formula; space group; system; theory; ionization potential (IP) [eV]
HfO2; -; (010) film, about 8 Å thick, with W for the outermost Hf; PBE; 5.48
Mg2BeCd2Te5; R3m; (11-20) surface, 6.8 Å film; r²SCAN+rVV10; 5.75
MgZn2S3; P3m1; (11-20) surface, 5.8 Å film; HSE06; 6.72
InAlPAs(112̄0) slab; R3m, No. 160; 4.0 Å film; PBE+rVV10L; 5.54